At the GGA-PBEsol level, HfZrTi2Si4 [Pm, #6] shows a volume of 15.8 Å³ per atom.

At the GGA-PBEsol level, the (110) surface of MoB4 [Immm] (5.1 Å film) shows a density of states within about 0.2 eV of the Fermi level of 0.393 states/eV per atom.

According to PET-OMAD-S (machine-learned potential), ordered Si0.75Ge0.25 [P3m1, #156] has an energy of mixing from Si and Ge in the P63/mmc structure of 7.669 meV/atom.

According to r2SCAN+SOC, a (110)-oriented surface of fcc Th (7.0 Å film) (remark: doubtful: it includes the strain energy of another functional's geometry) has a surface energy of 1.36 J/m².

According to GGA-PBEsol, S substituting for N in TiTaCN [R3m, #160] (1 in 7) has a lattice constant a of 3.100 Å, a lattice constant c of 15.29 Å, a mean distance from the doped site to its 6 nearest neighbours of 2.380 Å and a change in volume per atom of 3.636 %.

According to r2SCAN+rVV10, a (001)-oriented surface of FeTi2S4 [C2/m, #12] (10.0 Å film) (remark: doubtful) has a density of states within about 0.2 eV of the Fermi level of 0.446 states/eV per atom.

Experimentally, FeNi3 (Pm-3m) has a = 3.55 Å (cP4). At the GGA-PBEsol level, L12 FeNi3 [Pm-3m] shows a density of 9.077 g/cm³, a mean distance to the nearest neighbour of 2.466 Å, a lattice constant a of 3.488 Å, a mean distance from Fe to its 12 nearest neighbours of 2.466 Å and a mean distance from Ni to its 12 nearest neighbours of 2.466 Å.

At the LDA level, P substituting for Se in CsPt2Se3 [R-3m, #166] (1 in 12) shows a lattice constant a of 7.400 Å, a lattice constant c of 20.41 Å, a mean distance from the doped site to its 3 nearest neighbours of 2.292 Å and a change in volume per atom of -0.179 %.